{"formula": "tetragonal Zn₄Se₂TeS", "sg": "I4̄2m", "case": "neutral Ar interstitial defect (Arᵢ), 32 atoms per supercell", "xc": "r2SCAN", "max. displacement of host atoms [angstrom]": 1.235}
{"formula": "monoclinic Sn₂S₃Se", "sg": "C2/m", "case": "sheet, 1-layer slab", "xc": "r2SCAN+D3(BJ)", "VBM depth below vacuum [eV]": 6.51}
{"formula": "CrBr₂Cl", "case": "sheet", "xc": "PBE+rVV10L+U", "electron affinity χ [eV]": 4.60}
{"formula": "orthorhombic GaAlSb₂ (0 1 0) surface", "sg": "Pmc2₁", "case": "slab thickness = 7.6 Å", "xc": "PBE", "surface formation energy [J/m²]": 0.46}
{"formula": "monoclinic Bi₂Pd (0 1 0) surface", "case": "slab thickness = 8.5 Å", "xc": "r2SCAN", "density of states within about 0.2 eV of the Fermi energy [states/eV per atom]": 0.469}
{"formula": "monoclinic SnGeS₂Se₂", "sg": "Pm", "case": "sheet, 1-layer slab", "xc": "HSE06@PBE", "remark": "doubtful", "electron affinity χ [eV]": 5.57}
{"formula": "C54 titanium disilicide (1 0 0) surface", "sg": "Fddd", "case": "slab thickness = 3.6 Å", "measured": "TiSi2 (Fddd): work function 4 eV (approximate mid-value of reported values)", "xc": "PBE", "work function [eV]": 3.89}
{"formula": "hexagonal BN (boron nitride)", "sg": "P6̄m2", "case": "sheet, 1-layer slab", "measured": "BN (cubic, F-43m): electron affinity -0.3 eV", "xc": "r2SCAN+rVV10", "electron affinity χ [eV]": 0.86}